DFT results

r²SCAN ΔSCF on r²SCAN+rVV10 geometries gives an I atom (in HfI3; bonded to Hf) of reacted HfI4 (split into HfI3 (on Co and Si) and I (on Co and Si)) on pristine CoSi2(111) terminated by a complete Si–Co–Si triple layer (coverage 0.91 × 10¹⁴ cm⁻²) (remark: its lab check passed, but had no case like this; other products may be lower) a core-level I 3d5/2 binding energy (from the Fermi level, calibrated to one measured line) of 618.88 eV. r²SCAN predicts that the Zn vacancy neighboring an Al-on-Zn substitution in zinc selenide (ZnSe) (most stable configuration of each charge state) (remark: not checked against measurements) has a transition level above valence band (0/-1) of 0.18 eV, a pressure coefficient of the transition level's height above the valence band (0/-1) of -7 meV/GPa and a pressure coefficient of the transition level's depth below the conduction band (0/-1) of 73 meV/GPa.